Q: What does optB88-vdW give for a 2D slab of SnSb2Te4 (R-3m) (2 monolayers)?
A: The calculated minimum vertical band gap is 0.433 eV.